- SiH₃SiHSiH₃ on the Si-terminated RhSi(011) surface (MnP type, axes b < a < c) with a precoverage of 12.6 Si per nm², 1.58 nm² cell: rev-vdW-DF2 (remark: this method missed its lab check on clean surfaces; an adsorbate has partly split; the search may have missed a lower arrangement of the layer; the clean surface was searched harder than the layer) change in adsorption energy from the clean surface (positive if weaker) 0.94 eV
- gaseous Ti(C5Me5)H3⁻, doublet, anion of: trihydrido(pentamethylcyclopentadienyl)titanium: ωB97X-D3(BJ) smallest H-Ti-H angle 100 degrees, largest H-Ti-H angle 110 degrees
- amorphous Ga-Zn oxide (Ga:Zn = 5:1), Ga atom (with a share of the trapped electrons; neighbours O at 1.84, 1.91 and 1.97 Å; nearest metal Ga at 2.48 Å; 2.69 Å from the defect) at interstitial H (charge -1; as a hydroxyl; nearest metals Ga at 2.4 Å, Ga at 2.5 Å, Ga at 2.5 Å, Ga at 2.7 Å and Ga at 2.9 Å): HSE06 on r²SCAN geometries (remark: such values missed their lab check; a learned potential made the glass; metals trap two of the electrons; includes a lasting rearrangement of the glass) quadrupole coupling C_Q of ⁷¹Ga -22.9 MHz, field-gradient asymmetry η 0.30
- fluorinated (001)-oriented m-HfO₂ slab with 7.6 bridge-bonded F atoms per nm², surface Hf atom (bonded to 5 O and 2 F, and to N of the adsorbate; 1.3 Å below the adsorbate-free surface's top heavy atom) beside intact adsorbed N2H4, coverage 0.95 per nm²: r²SCAN ΔSCF on r²SCAN+rVV10 geometries (remark: its lab check passed, but had no case like this; one of several forms of this termination; the surface is metastable, as it has a lower form; its calibration, in a metal, may not carry over; less sure for a transition metal in a compound) core-level Hf 4f7/2 binding energy (from the vacuum level of the adsorbate-free surface, calibrated to one measured line) 22.97 eV